First-principles data

crystal; symmetry; functional; average QTAIM atomic volume of Ti [Å3]; average QTAIM atomic volume of Nb [Å3]; average QTAIM atomic volume of Mo [Å3]; average QTAIM atomic volume of B [Å3]
MoNb2Ti3B4; #38; DFT (r2SCAN); 10.0; 14.1; 15.1; 11.3